According to RPBE at r²SCAN's lattice, Si on In's site next to a vacancy of Ga in CuAu-I ordered InGaAs2 (P-4m2) (In and Ga in alternate (001) planes (the real alloy is mostly random), charge -2, C1 symmetry) has an average distance between the defect Si and its 4 neighbouring As atoms in a supercell of 64 lattice sites sampled at a single k-point of 2.417 Å.